Calculated properties

At the r2SCAN + Boltzmann transport with a constant mean free path level, CrB-type YGe in Cmcm (r2SCAN structure, axes c < a < b) (remark: not checked against measurements) shows a transverse ordinary magnetoresistance Δρ/ρ0 (three-axis mean, B × mean free path = 100 T·nm) of 0.75 %, a transverse ordinary magnetoresistance Δρ/ρ0 (three-axis mean, B × mean free path = 1000 T·nm) of 30 %, an orbital Δρ/ρ (B ∥ I, three-axis average, Bℓ = 100 T nm) of 0.42 % and an orbital Δρ/ρ (B ∥ I, three-axis average, Bℓ = 1000 T nm) of 18 %.
According to HSE06 + Boltzmann transport with a constant mean free path, orthorhombic Lu6Ni2Sn in Immm, #71 (structure optimized with r2SCAN, axes chosen so that c > b > a) (remark: not checked against measurements) has a transverse ordinary magnetoresistance Δρ/ρ0 (three-axis mean, B × mean free path = 100 T·nm) of 4.7 %, a transverse ordinary magnetoresistance Δρ/ρ0 (three-axis mean, B × mean free path = 1000 T·nm) of 130 %, an orbital Δρ/ρ (B ∥ I, three-axis average, Bℓ = 100 T nm) of 1.8 % and an orbital Δρ/ρ (B ∥ I, three-axis average, Bℓ = 1000 T nm) of 32 %.